Simulation summary

Compound	Symmetry	System	Theory	Result
TiSe2O6	P21/c	+0.8% biaxial strain in the (001) plane	PBEsol	longest distance from O to its first shell of neighbours 1.923 Å
W2MoO9	Cmmm	-3% biaxial strain in the (010) plane	PBEsol	longest distance from O to its first shell of neighbours 1.909 Å; strain normal to the (010) plane 0.995 %